DFT results

clean GaAs(001) beta2(2x4), reaction H2S(g) → SH* + H* (dissociative adsorption) at the two atoms of one dimer (bare As and bare As), one of the top dimers, in-plane cell area 2.55 nm² by r2SCAN+rVV10 (remark: the saddle may be that of another motion) → zero-point correction to the activation barrier (from an intermediate) -0.01 eV, zero-point correction to the transition-state energy (relative to the separated reactants) 0.04 eV
amorphous InGaZnO4 surface bearing 6.9 OH groups per nm², reaction O-Si(OEt)3* + H2O → O-Si(OH)(OEt)2* + EtOH (co-reactant's ligand exchange; following O-H* + Si(OEt)4 → O-Si(OEt)3* + EtOH; the grafted Si is bonded to one O of the surface), 1.16 nm² supercell by r2SCAN+rVV10 (remark: one patch of a glass that a learned potential made) → zero-point correction to the activation barrier (from the adsorbed state) -0.09 eV, zero-point correction to the transition-state energy (relative to the separated reactants) 0.03 eV, zero-point correction to the adsorption energy before reaction 0.12 eV, zero-point correction to the reaction energy (from the separated reactants to the separated products) 0.04 eV